First-principles data

- gaseous AlH3, 10 Pa in a N<sub>2</sub> background of 100 Pa: unimolecular rate theory on ωB97M-V//PBE0-D3(BJ) (remark: this method missed its lab check on main-group rates) log10 k<sub>uni</sub> (k<sub>uni</sub> in s⁻¹, summed over all one-step decomposition channels) at 100 °C -26.8, log10 k<sub>uni</sub> (k<sub>uni</sub> in s⁻¹, summed over all one-step decomposition channels) at 200 °C -18.8, log10 k<sub>uni</sub> (k<sub>uni</sub> in s⁻¹, summed over all one-step decomposition channels) at 300 °C -13.6, log10 k<sub>uni</sub> (k<sub>uni</sub> in s⁻¹, summed over all one-step decomposition channels) at 400 °C -10.0